Calculated properties

ordered PtTeSe1.5S2.5 (P1, triclinic) was studied in r²SCAN+rVV10, where its longest distance from Pt to its first shell of neighbours equals 2.547 Å.
Within DFT-r2SCAN, PbPt6Ta (Amm2, orthorhombic) (+1% (100) biaxial strain) is found to have a longest distance from Pt to its first shell of neighbours of 3.168 Å and a strain normal to the (100) plane of -1.166 %.
PtNbS2Se2 (Pm, monoclinic) (3 GPa) was studied in r²SCAN+D3(BJ) (remark: doubtful), where its longest distance from Pt to its first shell of neighbours equals 2.587 Å.